First-principles data

trigonal Sn₂CaTe₃ (space group P-3m1), biaxial ε_∥ = +1%, (0001) plane | hybrid DFT (HSE06) | cell volume per atom: 33.0 A^3/atom
cubic Ag₃CrS₄ (space group P-43m) | MACE-MPA-0 (machine-learned potential) | bulk modulus B_0: 17 GPa